GaAu2Zr [Fm-3m] by r²SCAN -> volume 18.1 Å3/atom
MgCa5S6 [C2/m] by r²SCAN -> unit-cell parameter a 6.892 angstrom, unit-cell edge length b 11.94 angstrom, cell parameter along the c axis 6.888 angstrom, ρ 2.592 g/cc, mean NN distance 2.758 angstrom, angle β between the conventional lattice vectors a and c 109.5 °